At the PBEsol ΔSCF on r2SCAN+rVV10 geometries level, a Cl atom (in Cl2Mo; bonded to Mo, and to 3 Ta of the surface) of reacted MoCl5 (split into Cl2Mo (on Ta) and 3 × Cl (on Ta)) on bare θ-TaN(0001), ending in Ta (coverage 1.12 per nm²) (remark: not checked against measurements; the surface is metastable, as it has a lower form; other products may be lower) shows a Cl 2p3/2 binding energy shift relative to Cl bonded to H in gas-phase HCl (work function of the adsorbate-free surface added) of -1.47 eV. At the r2SCAN + one-dimensional multiphonon theory with HSE06 coupling level, Sb on Si's site in Si2N2O in Cmc21 (net spin 1 μB at charge -2 and 0 μB at charge -3, in a metastable form at charge -3) (remark: one charge is never the lowest (negative U); the same atoms are lower as another defect; the repulsion is overstated; depends on where the coupling is taken; such values missed their lab check badly, and real capture can be far faster) shows a direct nonradiative multiphonon electron capture cross section at room temperature, initial charge state -2 of 5.4e-22 cm². At the DFT-r2SCAN level, a Pb_B center in cubic BAs in #216 shows a shortest Pb–As bond length, q = +1 of 2.45 angstrom, a Pb dopant offset from the lattice site at q = +1 of 0.09 angstrom, a shortest Pb–As bond length, q = 0 of 2.47 angstrom and a Pb dopant offset from the lattice site at q = 0 of 0.11 angstrom. According to r2SCAN+rVV10, the reaction O-H* + InMe3 → O-InMe2* + CH4 (first ligand exchange) on hydroxylated wz-ZnO(10-10) surface bearing 3.0 terminal and 3.0 bridging OH plus 3.0 H2O per nm² (1.34 nm² supercell) (remark: not checked against measurements) has an E_rxn (separated products vs. separated reactants) of -2.15 eV, an energy of reaction from isolated reactants to adsorbed products, before any product desorbs of -2.40 eV and a ΔE_des of the gaseous product of 0.25 eV. According to RPBE, Cl at the Σ17 (530)[001] symmetric tilt boundary in bcc W (0.88 nm² per solute atom) (remark: only its sign in r2SCAN was checked against measurements) has an effect of solute on work of separation, per solute atom, Rice-Wang (positive = cohesion-enhancing, negative = embrittling), ground-state solute site on either fracture surface of -5.03 eV. At the transition-state theory on r2SCAN on r2SCAN+rVV10 geometries level, one Cl2 molecule in GeS2 with an amorphous structure (remark: not checked against measurements; a learned potential made the glass; may hold only below about 10^3 Pa; for the intact gas, which may also react with the glass; uncertain by an order of magnitude or more; a real film may be far more permeable; in some cells the gas reacts beyond the saddle, or the barrier is only a lower bound for its path, or one of the path's saddles is unconfirmed, so the barrier may be too low) shows a common logarithm of the infinite-dilution permeability in mol m⁻¹ s⁻¹ Pa⁻¹ at T = 25 °C (median of 5 supercells) of -34.1. According to optB88-vdW//rev-vdW-DF2, the reaction Rh(cod)(Cp)* → Rh(cyclo[CCHCHCHCH])(cod)* + H* on Rh(211) precovered with 7.9 O per nm² (1.78 nm² cell, cod: 1,5-cyclooctadiene) (remark: the same calculation in rev-vdW-DF2 missed its lab check on clean surfaces' barriers; the surface itself rearranges; the layer rearranges into a higher form than its reference, and a lower one may exist) has an energy of the activated complex relative to the reactant in the gas phase of -0.02 eV and a coverage-induced shift of the transition-state energy from its clean-surface value, both relative to the gas phase of 2.43 eV. At the r2SCAN ΔSCF level, an In atom (neighbours O at 2.13, 2.16, 2.19 and 2.20 Å; H at 1.83 Å; nearest metal Ga at 3.04 Å; 1.82 Å from the defect) at an O vacancy holding one H (charge -1; as H on metal; the missing O was bonded to 4 In; nearest metals In at 2.0 Å, In at 2.2 Å, In at 2.4 Å, In at 2.6 Å and Ga at 3.4 Å) in amorphous InGaO_x (In/Ga = 2/1) (remark: not checked against measurements; a learned potential made the glass; it may ionize in a larger cell; metals trap two of the electrons, and in HSE06 such forms are almost never as stable as charge +1; includes a lasting rearrangement of the glass; without the cell's charged background, about 0.2 eV higher per unit of positive charge) shows a ΔE_B(In 3d) with respect to the pristine-film In average of 0.59 eV. At the DFT-r2SCAN level, a Zn atom (bonded to 5 O; 3.38 Å from the defect) at an O vacancy with one H 2.3 Å away (charge -1; as H on metal; the missing O was bonded to 1 Ga and 3 Zn; the metals nearest to the vacant site are Zn at 1.3 Å, Ga at 1.5 Å, Zn at 2.0 Å, Zn at 2.4 Å and Zn at 3.5 Å) in amorphous GaZnO_x (Ga/Zn = 1/5) (remark: such values missed their lab check; a learned potential made the glass; metals trap two of the electrons, and in HSE06 such forms are almost never as stable as charge +1) shows a ⁶⁷Zn quadrupole coupling constant (C_Q) of -14.9 MHz and a quadrupolar asymmetry parameter η_Q of 0.41. According to HSE06 ΔSCF on r2SCAN+rVV10 geometries, a Ru atom (bonded to 4 O, and to 2 O of the surface) of intact adsorbed RuO4 on hydroxylated (-111) facet of m-HfO2 bearing 2.3 terminal and 2.3 bridging OH groups plus 2.3 adsorbed H2O per nm² (0.76 nm⁻² coverage) (remark: not checked against measurements; a bond of the surface opens; less sure, as electrons probably drifted into a level that the hole pulls down; less sure for a transition metal in a compound) has a shift in Ru 3d5/2 core ionisation energy relative to ruthenium attached to 4 O in RuO4 gas of -3.20 eV. At the r2SCAN+rVV10//rev-vdW-DF2 level, the reaction Ru(EtCp)2* → Ru(EtCp)* + (EtCp)* on Al-terminated RuAl(100) precovered with 2.5 CH3 per nm² (supercell area of 1.61 nm²) (remark: the same calculation in rev-vdW-DF2 missed its lab check on clean surfaces' barriers; the saddle has no imaginary mode on a rigid slab; DFT didn't follow the whole path) shows a barrier height from the adsorbed reactant to the transition state of 2.52 eV and an energy of the activated complex relative to the reactant in the gas phase of 1.39 eV. At the r2SCAN+rVV10 + harmonic transition-state theory on rescaled r2SCAN geometries and vibrations level, oxygen diffusing interstitially in WC in #187 (slowest diffusion direction, almost isotropic) (remark: not checked against measurements; a lower path may have been missed; most of the impurity would be trapped at vacancies, so a measured diffusivity would be lower) shows a log₁₀ D (D in m²/s) at 100 °C of -44.4, a log₁₀ D (D in m²/s) at 400 °C of -27.1, a log₁₀ D (D in m²/s) at 800 °C of -19.0, an apparent activation energy of the diffusion coefficient at 400 °C of 2.89 eV and a log₁₀[D₀/(m² s⁻¹)] at 400 °C of -5.5. According to PBEsol on rescaled r2SCAN geometries, fluorine trapped by the carbon vacancy in MoC in #187 (remark: not checked against measurements) has a log10 of the vacancy concentration per host atom required to trap 50% of the F at 100 °C of -62.0, a log10 of the vacancy concentration per host atom required to trap 50% of the F at 400 °C of -34.3 and a log10 of the vacancy concentration per host atom required to trap 50% of the F at 800 °C of -21.4. According to DD-PBE0 on HSE06 geometries, Pt on Zr's site in monoclinic ZrO2 in P21/c (charge +1, spin 1/2, about C1 symmetry, nucleus: O with 3 Zr at 2.05 to 2.19 Å, 2.79 Å from the atom with the most spin) has a Fermi contact hyperfine coupling a_iso of ¹⁷O of -4.54 MHz, an anisotropic ¹⁷O hyperfine coupling constant b (A∥ = a + 2b) of -4.87 MHz, a ¹⁷O nuclear quadrupole coupling e²Qq/h of 0.94 MHz and a local spin population from Voronoi analysis of 0.027 electrons. At the ωB97M-V/SMD//B3LYP-D4 level, the intermediate in the aqueous cleavage of the Si-Si bond of SiH2-Si on an edge of a ten-atom cage cut from silicon and capped with H, as on a (100) face (a cluster model of silicon) by water (helped by H3PO4) (3 further explicit waters, etchant at 1 mol/L, direct path with no adduct; at this point: with the bond broken and a new group on the center) shows an intrinsic atomic orbital (IAO) charge on the Si center of 0.85 e, a q_IAO(leaving Si) of -0.37 e and a Wiberg bond order of the new Si–O bond of 0.70. At the B3LYP-D4/C-PCM level, TS2 of the aqueous SiF3-Ge(GeH3)3 + H2O reaction (Si–Ge cleavage, cluster model of SiGe) (3 further explicit waters, in pure water, associative path; at this point: Si-Ge breaks) shows a silicon–germanium separation along the bond to the leaving group of 3.176 angstrom and a modulus of the imaginary frequency ω_i of 76 cm-1. At the r2SCAN with semicore states level, an O atom (bonded to 1 Ga and 2 Zn at 1.81 to 1.98 Å) in amorphous In-Ga-Zn oxide (In:Ga:Zn = 1:4:1) (defect-free, quenched sample 5) (remark: such values missed their lab check; a learned potential made the glass; the sign means little, as η is near 1) shows a ¹⁷O quadrupolar coupling constant C_Q of -4.81 MHz. According to r2SCAN+rVV10 on rescaled r2SCAN geometries, carbon diffusing interstitially in MoN in #62 (host N pushed off its site and replaced by C in the relaxed initial state) (remark: not checked against measurements; a lower path may have been missed; reaching this path from the most stable site may cost more) has a migration energy E_m within the (100) plane excluding ZPE of 3.23 eV and a diffusion barrier in the (100) plane with r2SCAN zero-point correction of 3.21 eV. At the r2SCAN ΔSCF level, Cl on C's site next to Ga on Si's site in 4H-SiC in P63mc (4H polytype, charge 0, on the Si site with 4 C at 1.89 to 1.90 Å and the C site with 4 Si at 1.88 to 1.90 Å, atom: Ga with 3 C at 1.93 to 1.94 Å and 1 Cl at 2.35 Å, part of the defect) (remark: such values missed their lab check, which had only other elements) shows a Ga 2p binding energy minus that of gallium substituting for silicon in charge state -1 of 1.40 eV, an initial-state contribution to the Ga 2p core-level shift relative to substitutional Ga on the Si site in charge state -1 of 1.37 eV and a final-state relaxation contribution to the Ga 2p BE shift (reference: Ga on the Si sublattice at charge -1) of 0.03 eV. At the DFT-r2SCAN level, an O atom (bonded to 1 In and 3 Ga; 2.69 Å from the defect) at an O vacancy holding one H (charge +1; as H on metal; the missing O was bonded to 3 Ga; nearest metals Ga at 1.9 Å, Ga at 2.3 Å, Ga at 2.7 Å, Ga at 2.9 Å and Ga at 2.9 Å) in amorphous InGaO_x (In/Ga = 1/2) (remark: such values missed their lab check; a learned potential made the glass) shows a ¹⁷O quadrupolar coupling constant C_Q of 3.60 MHz and a quadrupolar asymmetry parameter η_Q of 0.43. According to LAK on r2SCAN geometries, an In atom (bonded to 6 O at 2.12 to 2.23 Å) in amorphous InGaZnO_x (In/Ga/Zn molar ratio 10/1/1) (no defects, quench #5) (remark: such values missed their lab check, which had only other elements; a learned potential made the glass) has a ¹¹⁵In C_Q of 109 MHz. According to DFT-r2SCAN, an In atom (bonded to 5 O; 3.89 Å from the defect) at an O vacancy (charge +2; the missing O was bonded to 1 In and 2 Ga; nearest metals Ga at 2.0 Å, In at 2.6 Å, Zn at 2.8 Å, Ga at 2.8 Å and Ga at 3.2 Å) in InGaZnO4 in a low-density amorphous state at 5.24 g/cm³ (remark: such values missed their lab check, which had only other elements; a learned potential made the glass; includes a lasting rearrangement of the glass) has a ¹¹⁵In C_Q of 239 MHz and a quadrupolar asymmetry parameter η_Q of 0.69. At the DFT-r2SCAN level, the recoil ejection of Si from the surface of 2×1-reconstructed Si0.5Ge0.5(100) with one H on each dimer atom, modified by H-to-F replacement at 6.5 per nm² (kick along the outward normal to the Si atom and not to its ligands, which has 3 Si-F and 1 Si-Ge bonds to the surface or its ligands and lies 0.98 Å below the highest atom, 1.22 nm² cell at 0 K) shows a mean length of its Si-F bonds to the surface or its ligands (before the kick) of 1.58 Å, a length of its Si-Ge bond to the surface or its ligands (before the kick) of 2.37 Å and a mean partial charge from Bader analysis on the fluorine attached to it before momentum transfer of -0.83 e. According to HISS, a P_O center in rutile SnO2 (total spin moment of 1 μB in the +4 charge state and 0 μB in the +3 charge state) (remark: it has rearranged away from the named sites; one charge is never the lowest (negative U); the same atoms are lower as another defect; an unsure charge correction; such values missed their lab check) has an E_abs for electron photoemission to the conduction band from q = +3 (vertical) of 1.65 eV and a vertical PL energy, valence band hole captured by the defect at q = +3 of 2.40 eV. At the HISS level, N on O's site with added F near the interface of amorphous Al2O3 on amorphous InGaZnO4 (2.5 Å into the amorphous InGaZnO4 from interface 1) (remark: one site in one model; not checked against measurements) shows an E_b(F) at constant q = -1 (vs. free F atom, E_b > 0 means bound) of 3.26 eV. At the harmonic transition-state theory on RPBE//rev-vdW-DF2 level, the reaction Ir(cyclo[CCHCHCHCH])* → Ir* + cyclo[CCHCHCHCH]* on Ir(100) shows a 300 °C reverse rate constant per site at unit coverages, log10(k/s⁻¹) of 9.8. At the HISS level, the S_O–H_i center in alpha-quartz SiO2 in #154 (net magnetization 0 μB (q = +1), 1 μB (q = 0), metastable geometry for q = 0) (remark: one charge is never the lowest (negative U)) shows a generalised configuration coordinate offset ΔQ between the +1 and 0 charge states of 2.56 amu^½ Å and a max. atomic displacement, +1/0 of 1.47 angstrom. At the r2SCAN+rVV10 level, an antiparallel bilayer of GaSe-type InS on ZrSe2 in AbC AccA stacking (sites lettered from the bottom, anions in capitals, strained to a common lattice) (remark: not checked against measurements) shows a perpendicular distance between facing atomic planes of neighbouring layers of 3.083 angstrom, a Δφ (electrostatic potential in vacuum, above minus below) of -17.8 mV, an interlayer shear mode (SM) frequency for rigid layers of 14.8 cm-1, an interlayer breathing mode of rigid layers of 29.2 cm-1 and an electron transfer from the bottom layer to the top layer of 0.48 ×10¹² cm⁻². At the HSE06 at r2SCAN's lattice level, N on O's site next to N on O's site in cubic Sc2O3 in Ia-3 (charge +1, C2 symmetry, local vibrational mode: the only one, mainly a stretch of N-N) (remark: its lab check passed, but had no case like this) shows a mode frequency (harmonic) of 1167 cm-1. At the harmonic transition-state theory on optB88-vdW//rev-vdW-DF2 level, the reaction CH3C(CH)O* → CH3CCH* + O* on Al-terminated NiAl(100) (remark: the same calculation in rev-vdW-DF2 missed its lab check on barriers; the surface itself rearranges) shows a base-10 logarithm of the forward reaction rate constant in s⁻¹ at 200 °C of 8.1, a base-10 logarithm of the forward reaction rate constant in s⁻¹ at 300 °C of 8.8, a base-10 logarithm of the forward reaction rate constant in s⁻¹ at 400 °C of 9.3 and a 300 °C reverse rate constant per site at unit coverages, log10(k/s⁻¹) of 0.4. According to DFT-PBEsol, the A-type step on the (111) surface of Ni in #225 (no reconstruction, monolayer-high, from the (223) vicinal surface with 9.9 Å wide terraces) has an E_step(unrelaxed) − E_step(relaxed) per step period of 51 meV, an excess broken bonds over the flat terrace per repeat unit of the step edge (bond length ≤ 2.94 Å) of 2, a period along the step edge of 2.45 angstrom and a height difference between adjacent terraces of 2.00 angstrom. At the DD-RSH-CAM level, a Mn_In center in InAl3P4 in #215 (chemically ordered alloy) (remark: a charge may not be stable; this method missed its lab check on levels) shows a zero-phonon line (ZPL) for electron capture at q = 0 of 2.14 eV, a reorganisation energy λ for electron capture by a centre of charge 0 of 0.17 eV, a mean phonon energy of the q → q − 1 electron-capture transition with q = 0 of 38 meV, a S (Huang–Rhys, lower bound) for e⁻ capture at q = 0 of 4.6, a classical barrier for nonradiative electron capture in the 0 charge state of 5.64 eV and an emission peak energy for radiative electron capture in charge state 0 of 1.97 eV.